{"compound": "Ca4Cd4SiGe3", "space_group": "I4mm", "method": "r2SCAN meta-GGA", "enthalpy of formation [eV/atom]": -0.48}
{"compound": "Au1 Ti1 Zr2", "space_group": "No. 123", "method": "WC", "enthalpy of formation [eV/atom]": -0.30}
{"compound": "NaHSe (sodium hydroselenide)", "space_group": "No. 11", "method": "HSE06 hybrid DFT", "enthalpy of formation [eV/atom]": -0.66, "measured": "NaHSe (II, R-3m): formation enthalpy -27.8 kcal/mol"}
{"compound": "ordered In1.5Al0.5NAs", "space_group": "No. 160", "method": "HSE06 hybrid DFT", "enthalpy of formation [eV/atom]": -0.01}
{"compound": "Si3 Sr1 Zn4", "space_group": "No. 123", "method": "mBEEF", "remark": "doubtful: it includes the strain energy of another functional's geometry", "enthalpy of formation [eV/atom]": -0.11}
{"compound": "Ge2 La1 O7 Sc1", "space_group": "No. 5", "method": "optB88-vdW", "remark": "doubtful: it includes the strain energy of another functional's geometry", "enthalpy of formation [eV/atom]": -2.69}
{"compound": "Ni5 Os1", "space_group": "No. 65", "method": "r2SCAN+rVV10", "enthalpy of formation [eV/atom]": 0.14}
{"compound": "GaAlBi2", "space_group": "R3m", "method": "DFT (PBEsol)", "enthalpy of formation [eV/atom]": 0.08}
{"compound": "TiZrC", "space_group": "R-3m", "method": "DFT (PBEsol)", "enthalpy of formation [eV/atom]": -0.66}
{"compound": "Hf2RuPd", "space_group": "Fm-3m", "method": "r2SCAN meta-GGA", "enthalpy of formation [eV/atom]": -0.69}
{"compound": "ordered PtSn0.25Si0.75S", "space_group": "No. 1", "method": "LAK", "remark": "doubtful: it includes the strain energy of another functional's geometry", "enthalpy of formation [eV/atom]": -0.70}
{"compound": "Au1 In1 Mg2", "space_group": "No. 225", "method": "HSE06 hybrid DFT", "remark": "doubtful: it includes the strain energy of another functional's geometry", "enthalpy of formation [eV/atom]": -0.30}
{"compound": "In5 Sb3 Sn1 Te1", "space_group": "No. 1", "method": "r2SCAN+D3(BJ)-ATM", "enthalpy of formation [eV/atom]": -0.21}
{"compound": "Ge1 Si4 Sn1", "space_group": "No. 44", "method": "r2SCAN meta-GGA", "enthalpy of formation [eV/atom]": 0.10}
{"compound": "As1 B4 Ga1 P3 Sb1", "space_group": "No. 1", "method": "DFT-LDA", "remark": "doubtful: it includes the strain energy of another functional's geometry", "enthalpy of formation [eV/atom]": -0.12}
{"compound": "As4 In5 N1", "space_group": "No. 44", "method": "r2SCAN meta-GGA", "enthalpy of formation [eV/atom]": -0.24}
{"compound": "ordered ZrTa0.5Nb2.5Se6", "space_group": "No. 1", "method": "DFT (PBEsol)", "enthalpy of formation [eV/atom]": -0.88}
{"compound": "Cd1 Hg6 S7", "space_group": "No. 160", "method": "DFT (PBEsol)", "enthalpy of formation [eV/atom]": -0.26}
{"compound": "Y2InSbTe6", "space_group": "Cm", "method": "r2SCAN meta-GGA", "remark": "doubtful: it includes the strain energy of another functional's geometry", "enthalpy of formation [eV/atom]": -0.95}
{"compound": "Nb1 O4 W1", "space_group": "No. 10", "method": "BEEF-vdW", "enthalpy of formation [eV/atom]": -1.88}
{"compound": "NbSi4C5", "space_group": "I-4", "method": "DFT (PBEsol)", "enthalpy of formation [eV/atom]": 0.01}
{"compound": "Rh3 Ru1", "space_group": "No. 221", "method": "HSE06 hybrid DFT", "enthalpy of formation [eV/atom]": 0.05}
{"compound": "N4 V3 Zr1", "space_group": "No. 139", "method": "r2SCAN+SOC", "enthalpy of formation [eV/atom]": -1.25}
{"compound": "Ge1 La1 P1 Ru2", "space_group": "No. 107", "method": "mBEEF", "enthalpy of formation [eV/atom]": -0.95}
{"compound": "Hf2ZrSe6", "space_group": "Cm", "method": "mBEEF", "enthalpy of formation [eV/atom]": -1.32}
{"compound": "B2 Pb1 S1 Se3", "space_group": "No. 5", "method": "DFT-LDA", "enthalpy of formation [eV/atom]": -0.29}
{"compound": "Mo1 Sn1 Te4", "space_group": "No. 59", "method": "rVV10", "enthalpy of formation [eV/atom]": 0.01}
{"compound": "Pd1 Pt3 V2", "space_group": "No. 25", "method": "RPA@r2SCAN", "enthalpy of formation [eV/atom]": -0.55}
{"compound": "Al1 Ge1 Mn2", "space_group": "No. 107", "method": "AM05", "remark": "doubtful: it includes the strain energy of another functional's geometry", "enthalpy of formation [eV/atom]": -0.23}
{"compound": "Fe4 Hf1 Ru1", "space_group": "No. 216", "method": "r2SCAN meta-GGA", "enthalpy of formation [eV/atom]": -0.16}
{"compound": "Hf3In2Al", "space_group": "P4/mmm", "method": "AM05", "enthalpy of formation [eV/atom]": -0.28}
{"compound": "Mo2 O4 Sr1", "space_group": "No. 141", "method": "rSCAN", "remark": "doubtful: it includes the strain energy of another functional's geometry", "enthalpy of formation [eV/atom]": -2.17}